First-principles data

1. RbIO2F2 (Pca21), (100) surface, 8.4 Å film: r²SCAN+rVV10 calculated smallest direct gap 4.545 eV
2. K2LiRhH6 (Fm-3m): DFT (LDA) shear modulus (Hill average) 21.07 GPa, Young's modulus (Hill average) 53.16 GPa, elastic constant C11 50.40 GPa, elastic constant C12 30.58 GPa, elastic constant C44 34.69 GPa, highest zone-centre vibration of the computed cell 1840 cm⁻¹
3. Mo$_{2}$CoB$_{2}$ (Immm), (1 0 0) facet, 9.4 Å thin film: hybrid DFT (HSE06) calculated band gap 0.00 eV
4. Ti$_{10}$Ga$_{3}$As$_{3}$ (P$\bar{6}$2m), neutral gallium-on-titanium antisite (next to 3 As, 3 Ga and 2 Ti), 48-atom supercell, referenced to the pure elements: r²SCAN+SOC (remark: doubtful: it includes the strain energy of another functional's geometry) formation energy 1.74 eV